First-principles data

At the DFT (r2SCAN) level, monoclinic GaAlS2Se in Cm, monoclinic shows a unit-cell edge length a of 12.43 angstrom, a b-axis length of 3.752 angstrom, a length of lattice vector c of 5.478 angstrom, a ρ of 3.442 g/cc, a nearest-neighbor distance averaged over all atoms of 2.263 angstrom and a conventional unit cell angle β of 115.1 deg.
At the DFT (r2SCAN) level, tetragonal FeCu4S4 in I-42m, tetragonal shows an atomic volume of 16.6 Å^3/atom.
At the GLLB-SC level, tetragonal SrCa2NSb in P4/mmm, tetragonal shows a calculated lowest direct bandgap of 1.548 eV.
According to rVV10, monoclinic NbCdCl4 in C2/m, monoclinic has a wavenumber of the lowest-lying optical phonon at the Brillouin zone centre (negative if imaginary) of 28.94 1/cm.
According to RPA@r2SCAN, hexagonal BP in P63/mmc, hexagonal has an E − E_ZB of 1356 meV per atom.
According to PBEsol+D3, tetragonal AgInGeTe4 in I-4, tetragonal has a formation energy per atom of -0.07 eV atom⁻¹.
At the LAK level, tetragonal Sr2HgP2 in I4/mmm, tetragonal shows a conduction-band effective mass of 0.95 m_0.
According to r2SCAN+D3(BJ), CdI2-type HfSe2 (-0.8% uniaxial strain parallel to [11-20]) has a strain energy per atom of 0.652 meV per atom and a uniaxial stress σ (positive in tension) of -0.993 GPa.
According to rVV10, monoclinic Te4Sb3AsSe2 in Cm, monoclinic has an atomic volume of 31.1 Å^3/atom.
According to hybrid DFT (HSE06), trigonal AuSbAs in P3m1, trigonal has an atomic volume of 21.9 Å^3/atom.
According to DFT (r2SCAN), K2NiF4-type Ba2SnO4 (+0.8% isotropic strain within the (001) plane) has a lattice strain Δd/d_0 of the (001) planes of -0.558 %.
According to DFT (PBEsol), tetragonal Sr2Ni2GaGe in P4mm, tetragonal has a formation energy per atom of -0.43 eV atom⁻¹.
According to DFT (r2SCAN), monoclinic Sr2AgIn3 in Cm, monoclinic has a bulk resistivity at room temperature of 42.8 uOhm cm.
At the DFT (r2SCAN) level, Fe2Co3Sn in P-3m1 (on the lattice of Fe2Co3Ge) (remark: without LO-TO splitting) shows a top zone-centre optical mode of 344 1/cm.
At the SevenNet-l3i5 (machine-learned potential) level, cubic La3CoSn in Pm-3m, cubic (-1.6% isotropic strain within the (111) plane) shows a wavenumber of the lowest-lying optical phonon at the Brillouin zone centre (negative if imaginary) of 35.57 1/cm.
At the hybrid DFT (HSE06) level, trigonal InAl3P3N in P3m1, trigonal shows a calculated band gap E_g of 0.27 eV.
At the MACE-MPA-0 (machine-learned potential) level, tetragonal Nb2TiAu2 in I4/mmm, tetragonal shows a C44 of 67.47 GPa and a Hill-averaged Poisson ratio of 0.359.
According to M06-SX, B2 IrAl (biaxially strained by +2.25% in the (110) plane, cell otherwise fixed) has a DOS within ~0.2 eV of E_F of 0.136 states/eV per atom, a strain energy per atom of 22.82 meV per atom and an average in-plane stress (tensile positive) of 12.08 GPa.
According to DFT (PBEsol), tetragonal HfIrRhIn in I-4m2, tetragonal has a bulk resistivity at room temperature of 9.2 uOhm cm.
At the PET-OMat-S (machine-learned potential) level, rhombohedral Mg2Cu3S4Te in R3m, rhombohedral (+3% uniaxial strain parallel to [0001]) shows a wavenumber of the lowest-lying optical phonon at the Brillouin zone centre (negative if imaginary) of 24.08 1/cm.
At the r2SCAN-L level, orthorhombic TaNbN2 in Pmm2, orthorhombic (remark: doubtful: it includes the strain energy of another functional's geometry) shows a formation energy per atom of -1.26 eV atom⁻¹.
At the MACE-MPA-0 (machine-learned potential) level, Ta3TiC2 in P-3m1 shows a θ_D from elastic constants of 400.5 K.
At the DFT (r2SCAN) level, Mg2TiGeO6 in C2/m (on the lattice of Mg2SiGeO6) (remark: doubtful: two programs disagree under PBEsol) shows a total (electronic + ionic) dielectric constant of 47.5.
According to optB86b-vdW, trigonal HfZrS3Te in P3m1, trigonal (+0.75% isotropic strain within the (0001) plane) has an atomic volume of 24.3 Å^3/atom.
At the hybrid DFT (HSE06) level, cubic Ir2CuTa in Fm-3m, cubic shows a calculated band gap E_g of 0.00 eV.
At the DFT (r2SCAN) level, Zn3HgS3Se in Pm shows a conduction-band effective mass of 0.14 m_0.
According to PET-OMat-S (machine-learned potential), tetragonal SnSi7 in I-42m, tetragonal (2 GPa) has an atomic volume of 21.5 Å^3/atom.
According to hybrid DFT (HSE06), monoclinic Hf3ZrO8 in C2/m, monoclinic has an atomic volume of 12.6 Å^3/atom.
According to SevenNet-l3i5 (machine-learned potential), Ta4Cu2Ni in Cmmm has an atomic volume of 15.2 Å^3/atom.
According to DFT (r2SCAN), C15 TiCo2 has a DOS within ~0.4 eV of E_F of 1.323 states/eV per atom.
According to GFN1-xTB (tight binding), monoclinic Cu2HgCl2Br2 in C2, monoclinic has an atomic volume of 27.2 Å^3/atom.
At the DFT (r2SCAN) level, tetragonal Rb2AuH5 in I4mm, tetragonal (+2.4% isotropic strain within the (001) plane) shows an atomic volume of 20.3 Å^3/atom.